Computed values

rhombohedral manganese zirconium sulfide Mn3Zr3S8 (space group #166) was studied in r2SCAN + SOC, where its magneto-crystalline anisotropy energy density K_MCA equals 0.0062 MJ/m³ and its anisotropy energy E_ani equals 0.0038 meV per magnetic atom. triclinic intermetallic Rh2IrPt6 (space group #2) was studied in r2SCAN + SOC, where its magneto-crystalline anisotropy energy density K_MCA equals 0.28 MJ/m³ and its anisotropy energy E_ani equals 0.078 meV per magnetic atom. ScFeAl (space group Amm2) was studied in r2SCAN + SOC, where its magneto-crystalline anisotropy energy density K_MCA equals 0.017 MJ/m³ and its anisotropy energy E_ani equals 0.0050 meV per magnetic atom. Within r2SCAN + SOC, VFe5Ni6 (space group C2/m) is found to have a magneto-crystalline anisotropy energy density K_MCA of 0.029 MJ/m³ and an anisotropy energy E_ani of 0.0020 meV per magnetic atom. Within r2SCAN + SOC, NiRh2Se4 (space group C2/m) is found to have a magneto-crystalline anisotropy energy density K_MCA of 0.069 MJ/m³ and an anisotropy energy E_ani of 0.056 meV per magnetic atom. tetragonal ordered V2In0.5Al0.5 (space group #123) was studied in r2SCAN + SOC, where its magneto-crystalline anisotropy energy density K_MCA equals 0.077 MJ/m³ and its anisotropy energy E_ani equals 0.011 meV per magnetic atom. tetragonal intermetallic Y4Mg3Co (space group #123) was studied in r2SCAN + SOC, where its magneto-crystalline anisotropy energy density K_MCA equals -0.014 MJ/m³ and its anisotropy energy E_ani equals -0.018 meV per magnetic atom. orthorhombic intermetallic Mn2Al (space group #63) was studied in r2SCAN + SOC, where its magneto-crystalline anisotropy energy density K_MCA equals 0.19 MJ/m³ and its anisotropy energy E_ani equals 0.025 meV per magnetic atom. V5Ru2Rh (space group I4/mmm) was studied in r2SCAN + SOC, where its magneto-crystalline anisotropy energy density K_MCA equals -0.054 MJ/m³ and its anisotropy energy E_ani equals -0.0072 meV per magnetic atom. Within r2SCAN + SOC, orthorhombic intermetallic Ta5Mn6Al (space group #71) is found to have a magneto-crystalline anisotropy energy density K_MCA of 0.37 MJ/m³ and an anisotropy energy E_ani of 0.19 meV per magnetic atom. Within r2SCAN + SOC, monoclinic bismuth manganese chloride BiMnCl6 (space group #5) is found to have a magneto-crystalline anisotropy energy density K_MCA of 0.0019 MJ/m³ and an anisotropy energy E_ani of 0.0025 meV per magnetic atom. Within r2SCAN + SOC, tetragonal intermetallic MnPt5Zn2 (space group #139) is found to have a magneto-crystalline anisotropy energy density K_MCA of -1.08 MJ/m³ and an anisotropy energy E_ani of -0.79 meV per magnetic atom. orthorhombic manganese telluride MnTe2 (space group #58) was studied in r2SCAN + SOC, where its magneto-crystalline anisotropy energy density K_MCA equals 0.053 MJ/m³ and its anisotropy energy E_ani equals 0.028 meV per magnetic atom. TlPbVBr6 (space group P312) was studied in r2SCAN + SOC, where its magneto-crystalline anisotropy energy density K_MCA equals -0.19 MJ/m³ and its anisotropy energy E_ani equals -0.36 meV per magnetic atom. Within r2SCAN + SOC, CoTaTe2 (space group P21/c) is found to have a magneto-crystalline anisotropy energy density K_MCA of 0.70 MJ/m³ and an anisotropy energy E_ani of 0.40 meV per magnetic atom. Within r2SCAN + SOC, hexagonal nickel niobium sulfide NiNb3S6 (space group #182) is found to have a magneto-crystalline anisotropy energy density K_MCA of 0.095 MJ/m³ and an anisotropy energy E_ani of 0.10 meV per magnetic atom.